Computed values

When C2H4 adsorbed on amorphous SiO2 with 4.1 OH per nm² (coverage 0.69 per nm², intact) is calculated with r2SCAN+rVV10 (remark: one small patch, and a learned potential made the glass; the surface is metastable, as it has a lower form; at best metastable, as a reacted form is lower in r2SCAN+rVV10), the E_def(surface) is 0.03 eV, the E(adsorbate in adsorbed geometry) − E(relaxed free adsorbate) is 0.00 eV, the interaction energy of adsorbate and substrate frozen in their adsorbed geometries is -0.44 eV, the E_ads,nl (nonlocal dispersion part of the adsorption energy) is -0.15 eV, the zero-point energy change upon adsorption (ΔZPE) is 0.04 eV and the largest harmonic wavenumber of the adsorbed species is 3225 cm^-1. We ran r2SCAN+rVV10 on SF4 on the fully Si–H terminated Si(111) surface (not dissociated, surface concentration 0.87E14 cm-2) and found that its E_def(surface) is 0.01 eV, its E(adsorbate in adsorbed geometry) − E(relaxed free adsorbate) is 0.00 eV, its interaction energy of adsorbate and substrate frozen in their adsorbed geometries is -0.21 eV, its E_ads,nl (nonlocal dispersion part of the adsorption energy) is -0.15 eV, its zero-point energy change upon adsorption (ΔZPE) is 0.01 eV and its largest harmonic wavenumber of the adsorbed species is 851 cm^-1. When HI on an amorphous HfO2 film surface with [OH] = 6.7 nm⁻² (not dissociated, surface concentration 0.84E14 cm-2) is calculated with r2SCAN+rVV10 (remark: one small patch, and a learned potential made the glass; at best metastable, as a reacted form is lower in r2SCAN+rVV10), the E_def(surface) is 0.02 eV, the E(adsorbate in adsorbed geometry) − E(relaxed free adsorbate) is 0.00 eV, the interaction energy of adsorbate and substrate frozen in their adsorbed geometries is -0.56 eV, the E_ads,nl (nonlocal dispersion part of the adsorption energy) is -0.27 eV, the zero-point energy change upon adsorption (ΔZPE) is 0.03 eV and the largest harmonic wavenumber of the adsorbed species is 2266 cm^-1. We ran r2SCAN+rVV10 on Si(OH)(OtBu)3 adsorbed on hydroxylated α-Al2O3(0001), with 15.3 bridging OH per nm² (coverage 0.73 per nm², intact) and found that its E_def(surface) is 0.11 eV, its E(adsorbate in adsorbed geometry) − E(relaxed free adsorbate) is 0.19 eV, its interaction energy of adsorbate and substrate frozen in their adsorbed geometries is -1.82 eV and its E_ads,nl (nonlocal dispersion part of the adsorption energy) is -0.72 eV.